compound & symmetry & system & functional & remark & net spin moment [μ_B/atom] & experiment \\
\hline
layered LiNiO2 & R-3m & +0.75% biaxial strain in the (0001) plane & PBEsol & - & 0.25 & - \\
MgFeO2 & R-3m & +1.6% biaxial strain in the (0001) plane & PBE & - & 1.00 & - \\
VSnSe4 (vanadium tin selenide) & P3m1, #156 & - & r²SCAN & - & 0.18 & - \\
CuSnO2 (copper tin oxide) & Pmm2, #25 & - & LDA & - & 0.00 & - \\
Ca2FeO3Cl & - & 2D sheet, -1% in-plane biaxial strain & PW91 & - & 0.60 & - \\
La2FeTiO6 & P4/mmm & at 1.5 GPa & AM05 & - & 0.33 & - \\
fcc cobalt metal & - & - & PBE+SOC & - & 1.66 & saturation moment per atom = 1.7 μB (fcc, approximate value) \\
hexagonal manganese monoantimonide & - & - & LDA & not the ground state & 0.00 & saturation moment per atom = 1.75 μB \\